Calculated properties

Task: estimate the r2SCAN+rVV10 result for a surface O atom (bonded to H and Hf, and to Ga of the adsorbate; accepting an H bond from O; 0.1 Å above the adsorbate-free surface's top heavy atom) beside intact adsorbed GaMe3 on hydroxylated (-111) surface of monoclinic HfO2 with 2.3 terminal and 2.3 bridging OH groups per nm² (adsorbed at an areal density of 0.76/nm²).
Answer: bond length d(O-H) 0.96 Å, bond length d(O-Hf) 2.13 Å, bond length between surface O and adsorbate Ga 2.07 Å and H···A distance as acceptor A in O–H···A 1.98 Å

Q: What does r2SCAN+rVV10 give for an O atom (in C2H8GaHfO3; bonded to H and Hf; accepting an H bond from O) of the adsorbed product of the step Hf-O-H* + GaMe3 → Hf-O-GaMe2* + CH4 (earlier: HfCl4 binds at O-H and loses Cl as HCl, then H2O replaces the grafted group's Cl with OH, releasing HCl (three times)) on α-cristobalite SiO2(101) with 4.9 single silanols per nm² (coverage 0.61 per nm²) (remark: the product may have lower forms)?
A: The bond length d(O-H) is 0.96 Å, the bond length d(O-Hf) is 1.99 Å, the H···A distance as acceptor A in O–H···A is 1.87 Å and the vertical position with respect to the top non-H surface atom prior to adsorption is 1.6 Å.

Task: estimate the r2SCAN+rVV10 result for an O atom (bonded to H and C, and to Ti of the surface) of intact adsorbed acetylacetone (enol) on pristine C54 TiSi2(001) (adsorbed at an areal density of 0.64/nm²) (remark: the thin slab distorts; the surface is metastable, as it has a lower form).
Answer: bond length d(O-H) 0.97 Å, bond length d(O-C) 1.54 Å, interatomic distance of the O-Ti bond (adsorbate to substrate) 2.15 Å and vertical position with respect to the top non-H surface atom prior to adsorption 2.0 Å

Task: estimate the r2SCAN+rVV10 result for a surface O atom (bonded to H and 2 Al, and to Zr of the adsorbate; donating 2 H bonds to O; level with the adsorbate-free surface's top heavy atom; one of 2 alike) beside the adsorbed product of the step O-H* + ZrCl4 → O-ZrCl3* + HCl on hydroxyl-terminated α-Al2O3(0001) at a bridging OH coverage of 15.3 nm⁻² (adsorbed at an areal density of 0.73/nm²) (remark: the product may have lower forms).
Answer: bond length d(O-H) 0.98 Å, smallest bonded O–Al distance 1.86 Å, d_max(O–Al) 2.06 Å, bond length between surface O and adsorbate Zr 2.29 Å and H···O length of the shortest donated hydrogen bond 2.02 Å

Q: What does r2SCAN+rVV10 give for an O atom (bonded to H and C, and to Rh of the surface; donating an H bond to O) of intact adsorbed hexafluoroacetylacetone (enol) on clean Rh(111) (adsorbed at an areal density of 1.01/nm²)?
A: The bond length d(O-H) is 1.00 Å, the bond length d(O-C) is 1.40 Å, the interatomic distance of the O-Rh bond (adsorbate to substrate) is 2.36 Å, the H···acceptor distance of the hydrogen bond donated to O is 1.65 Å and the vertical position with respect to the top non-H surface atom prior to adsorption is 2.3 Å.

Task: estimate the r2SCAN+rVV10 result for a surface O atom (bonded to H and Si, and to B of the adsorbate; donating an H bond to O; 0.1 Å below the adsorbate-free surface's top heavy atom) beside intact adsorbed BF3 on (2×1)-reconstructed Si(100) surface with one Si–OH and one Si–H per dimer, all Si–OH on the same side of the row (adsorbed at an areal density of 0.85/nm²).
Answer: bond length d(O-H) 0.98 Å, bond length d(O-Si) 1.75 Å, bond length between surface O and adsorbate B 1.60 Å and H···acceptor distance of the hydrogen bond donated to O 2.09 Å

Q: What does r2SCAN+rVV10 give for an O atom (bonded to H and C, and to Co of the surface) of intact adsorbed iPrOH on clean Co(0001) (adsorbed at an areal density of 1.19/nm²)?
A: The bond length d(O-H) is 0.97 Å, the bond length d(O-C) is 1.46 Å, the interatomic distance of the O-Co bond (adsorbate to substrate) is 2.14 Å and the vertical position with respect to the top non-H surface atom prior to adsorption is 2.3 Å.

Task: estimate the r2SCAN+rVV10 result for a surface O atom (bonded to H and 2 Zn; accepting an H bond from O; 0.2 Å above the adsorbate-free surface's top heavy atom; one of 2 alike) beside reacted InMe3 (split into C2H6In (on O) and CH3 (on Zn)) on hydroxylated wurtzite ZnO(0001), with 5.6 bridging OH per nm² (coverage 0.92 per nm²) (remark: the slab has an unscreened polarization field; other products may be lower).
Answer: bond length d(O-H) 0.96 Å, smallest bonded O–Zn distance 2.05 Å, d_max(O–Zn) 2.06 Å and H···A distance as acceptor A in O–H···A 2.09 Å

Q: What does r2SCAN+rVV10 give for an O atom (bonded to H and S) of intact adsorbed MeSO3H on clean Cu(111) (adsorbed at an areal density of 1.14/nm²)?
A: The bond length d(O-H) is 0.99 Å, the bond length d(O-S) is 1.58 Å and the vertical position with respect to the top non-H surface atom prior to adsorption is 3.1 Å.

Q: What does r2SCAN+rVV10 give for a surface O atom (bonded to H, and to C of the adsorbate; 1.3 Å above the adsorbate-free surface's top heavy atom) beside reacted CO (turned into CHO2 (with OH from the slab, on In and Zn)) on a-InGaZnO4 functionalized with OH at 6.9 groups/nm² (adsorbed at an areal density of 0.86/nm²) (remark: one small patch, and a learned potential made the glass; the surface is metastable, as it has a lower form; other products may be lower)?
A: The bond length d(O-H) is 0.97 Å and the bond length between surface O and adsorbate C is 1.35 Å.

Task: estimate the r2SCAN+rVV10 result for an O atom (bonded to H and C, and to Ru of the surface) of intact adsorbed BuOH on bare Ru(0001) (coverage 0.99 per nm²).
Answer: bond length d(O-H) 0.97 Å, bond length d(O-C) 1.45 Å, interatomic distance of the O-Ru bond (adsorbate to substrate) 2.24 Å and vertical position with respect to the top non-H surface atom prior to adsorption 2.3 Å

Task: estimate the r2SCAN+rVV10 result for an O atom (in OH; bonded to H, and to Ti of the surface; donating an H bond to O; one of 2 alike) of reacted H2O2 (split into 2 × OH (on Ti)) on bare (100) face of TiN (adsorbed at an areal density of 0.86/nm²) (remark: other products may be lower).
Answer: bond length d(O-H) 0.98 Å, interatomic distance of the O-Ti bond (adsorbate to substrate) 1.82 Å, H···acceptor distance of the hydrogen bond donated to O 1.89 Å and vertical position with respect to the top non-H surface atom prior to adsorption 2.0 Å

Q: What does r2SCAN+rVV10 give for a surface O atom (bonded to 2 H and Zr; donating an H bond to O; 0.9 Å above the adsorbate-free surface's top heavy atom) beside reacted MeSO3H (split into CH3O3S (on Zr) and H (on O)) on hydroxylated m-ZrO2(-111) at a bridging OH coverage of 4.5 nm⁻² (adsorbed at an areal density of 0.75/nm²) (remark: other products may be lower)?
A: The bond length d(O-H) is 0.97 Å, the bond length d(O-Zr) is 2.36 Å and the H···acceptor distance of the hydrogen bond donated to O is 1.96 Å.

Task: estimate the r2SCAN+rVV10 result for an O atom (in OH; bonded to H, and to Al and Ni of the surface; donating an H bond to O) of reacted acetic acid (split into C2H3O (on Al and Ni) and OH (on Al and Ni)) on bare NiAl(110) (coverage 1.08 per nm²) (remark: other products may be lower).
Answer: bond length d(O-H) 0.96 Å, interatomic distance of the O-Al bond (adsorbate to substrate) 1.80 Å, interatomic distance of the O-Ni bond (adsorbate to substrate) 2.07 Å, H···acceptor distance of the hydrogen bond donated to O 2.14 Å and vertical position with respect to the top non-H surface atom prior to adsorption 1.4 Å

Q: What does r2SCAN+rVV10 give for a surface O atom (bonded to H and 3 Mg, and to Mg of the adsorbate; 0.1 Å above the adsorbate-free surface's top heavy atom; one of 2 alike) beside the adsorbed product of the step O-H* + MgCp2 → O-Mg(C5H5)* + CpH on hydroxylated MgO(111) (13.1 bridging OH/nm²) (adsorbed at an areal density of 1.09/nm²) (remark: the product may have lower forms)?
A: The bond length d(O-H) is 0.96 Å, the smallest bonded O–Mg distance is 2.08 Å, the d_max(O–Mg) is 2.17 Å and the bond length between surface O and adsorbate Mg is 2.09 Å.

Q: What does r2SCAN+rVV10 give for an O atom (bonded to H and C, and to Ru of the surface) of intact adsorbed CF3COOH on bare RuAl(110) (coverage 1.00 per nm²)?
A: The bond length d(O-H) is 0.97 Å, the bond length d(O-C) is 1.43 Å, the interatomic distance of the O-Ru bond (adsorbate to substrate) is 2.25 Å and the vertical position with respect to the top non-H surface atom prior to adsorption is 2.2 Å.